{"formula": "a-InGaZnO4 cooled at a rate of 270 × 10¹² K/s", "case": "In atom (neighbours O at 2.13, 2.15, 2.19 and 2.21 Å; nearest metal Zn at 3.01 Å; 1.92 Å from the defect) with the most spin in its sphere at an O vacancy (charge +1; the missing O was bonded to 1 In and 2 Zn; nearest metals Zn at 1.7 Å, In at 1.9 Å, Zn at 2.3 Å, In at 3.3 Å and Zn at 3.3 Å)", "xc": "LAK on r2SCAN geometries", "remark": "not checked against measurements; a learned potential made the glass; it may ionize in a larger cell; the isotropic part lacks core polarization; this form is never the stable one in HSE06", "isotropic hyperfine parameter a for In-115 [MHz]": 3996, "principal ¹¹⁵In hyperfine coupling constant of least magnitude [MHz]": 3909, "middle eigenvalue of the In-115 hyperfine matrix (ordered by magnitude) [MHz]": 3918, "strongest principal hyperfine coupling to the indium-115 nucleus [MHz]": 4163}